Computed values

When Ba<sub>3</sub>O<sub>12</sub>SrZr<sub>4</sub> (Pm) is calculated with PBE, the mean distance from Sr to its 8 nearest neighbours is 2.843 Å and the mean distance from Ba to its 8 nearest neighbours is 2.894 Å.
We ran PBE on Ba<sub>2</sub>CdFe<sub>2</sub>O<sub>6</sub>Sr (C2/m) and found that its mean distance from Sr to its 8 nearest neighbours is 2.721 Å and its mean distance from Ba to its 8 nearest neighbours is 2.802 Å.